Computed values

Compound  Symmetry  System  experimental value  Functional  Remark  Calculated electronic band gap [eV]
C7H5F2NO  P2_1  at 2 GPa  -  DD-r2SCANH  -  6.13
Ta3NbO10  P1  +1.5% [100] uniaxial strain  -  LDA  -  2.75
Cs2InCl5  P4/mmm  -0.5% [100] uniaxial strain  -  TPSS  -  3.32
Pb3Nb2TiO9  P-3m1  -  -  HSE06  -  0.00
Ag2BiGaSe4  P-1  C2/m-ordered  -  HSE06  doubtful: the cells may differ in a second way, such as a distortion that only some of them made, so their differences needn't come from the stated change  0.00
ilmenite-type zinc metagermanate  -  +4.5% [1-100]/[0001] shear strain  -  SOGGA11-X  -  6.55
CGe8Si3  P3m1  -  -  SCAN  -  0.00
HfTiTa2Si8  P2  -  -  WC  -  0.00
InMn2Rh3  P4/mmm  +0.8% [001] uniaxial strain  -  BLYP  -  0.00
Ti5Si3 (pentatitanium trisilicide)  P6_3/mcm  -  band gap 0 eV (metallic, no gap)  HSE06  -  0.00
NaBaP  F-43m  -  -  RS-DDH  -  1.97
C18H12Cl4  P-1  -  -  LC-ωPBE  -  6.49
PuPt3  P4/mmm  -  PuPt3 (AuCu3 type, Pm-3m): band gap 0 eV (metallic, no gap)  HSE06  not the ground state  0.00
Ga5ScN6  Pmm2  using the Ga5AlN6 cell parameters  -  DSH  -  3.98
CsLuCl2Br2  R3m  at 0.5 GPa  -  PBEsol  -  4.20
BaNa2SiS3Se  P1  -  -  HSE06  -  3.76